Formula & Space group & Functional & Highest polar longitudinal frequency [cm-1] & measured \\
\hline
BaAg2CuV2O8 & P-1, #2 & r2SCAN and HSE06 & 926 & - \\
tetragonal TlInSe2 & I4/mcm, #140 & r2SCAN and r2SCAN+rVV10 & 219 & - \\
CuV(PO4)2 & P2_1/m, #11 & r2SCAN and HSE06 & 1266 & - \\
Ag(O2)2F & C2/m & r2SCAN+rVV10 and HSE06 & 1488 & - \\
Ba3(PSe4)(PO4) & P-1, #2 & DFT-r2SCAN & 1083 & - \\
BaMgS2 & Pnma, #62 & r2SCAN and r2SCAN+rVV10 & 436 & - \\
RbCd(CO3)F & P-6c2 & DFT-r2SCAN & 1522 & - \\
Na2ZrSe3 & C2/m & DFT-r2SCAN & 260 & - \\
pyrochlore Nd2Tc2O7 & - & r2SCAN and HSE06 & 691 & - \\
EuB3O6 & C2/c, #15 & PBEsol+U & 1547 & - \\
rock-salt KF & - & DFT-r2SCAN & 324 & zone-centre LO phonon = 330 cm⁻¹ \\
UB2O6 & C2/c, #15 & r2SCAN and r2SCAN+rVV10 & 1574 & - \\